Computed values

r²SCAN predicts that LaRhAs in #109 has a highest phonon energy ħω_max of 30 meV. r²SCAN predicts that YZnGe in P63/mmc has a highest phonon energy ħω_max of 31 meV. PBEsol on HSE06 bands gives mobile electrons in wurtzite ZnSe a highest phonon energy ħω_max of 31 meV. r²SCAN gives ZrRu<sub>4</sub>Al<sub>3</sub> in #123 a highest phonon energy ħω_max of 44 meV. r²SCAN predicts that testibiopalladite (PdSbTe) has a highest phonon energy ħω_max of 21 meV. r²SCAN predicts that LuCoC<sub>2</sub> in #38 has a highest phonon energy ħω_max of 170 meV. PBEsol on HSE06 bands predicts that mobile electrons in A-type La<sub>2</sub>O<sub>3</sub> (remark: The power factor isn't converged with the carriers' mesh of wavevectors) has a highest phonon energy ħω_max of 70 meV. PBEsol + spin-orbit coupling gives Pd5TlAs in P4/mmm a highest phonon energy ħω_max of 32 meV. r²SCAN gives ErGa<sub>3</sub> in #221 a highest phonon energy ħω_max of 24 meV. r²SCAN predicts that YbCuAl in P-62m has a highest phonon energy ħω_max of 39 meV. r²SCAN predicts that Pt<sub>5</sub>TlSi in #123 has a highest phonon energy ħω_max of 46 meV. r²SCAN gives Nb<sub>2</sub>W<sub>3</sub>Mo<sub>2</sub> in #166 a highest phonon energy ħω_max of 33 meV. r²SCAN predicts that Li<sub>2</sub>CdSn in #225 has a highest phonon energy ħω_max of 41 meV. r²SCAN predicts that Sc<sub>8</sub>InS<sub>4</sub> in #87 has a highest phonon energy ħω_max of 50 meV. PBEsol + spin-orbit coupling predicts that TaSiAs in P4/nmm has a highest phonon energy ħω_max of 60 meV. r²SCAN predicts that NiP in #36 has a highest phonon energy ħω_max of 50 meV.